First-principles data

BS<sub>5</sub>Y<sub>6</sub> (C2/m, no. 12); DFT (r2SCAN); volume 21 Å³/atom